We ran BEEF-vdW on MoNi5 (P-62m) and found that its volume per atom is 11.7 A^3/atom.